First-principles data

compound & symmetry & system & functional & defect's formation energy in mid-gap, under the growth that favours it [eV] \\
\hline
Ag$_2$CuPSe$_4$ & I$\bar{4}$, tetragonal & As-for-Se substitution & the study of a defect (r²SCAN, against HSE06's band edges) & 1.14 \\